First-principles data

| Formula | Case | Theory | Voronoi spin population of the atom [electrons] |
|---|---|---|---|
| elemental silicon-I | Pd_{Si}, charge +1, spin 1/2, about C3v symmetry, nucleus: Si with 4 Si at 2.34 to 2.35 Å, 2.34 Å from the atom with the most spin, mean of 3 alike | PBEsol on HSE06 geometries | 0.021 |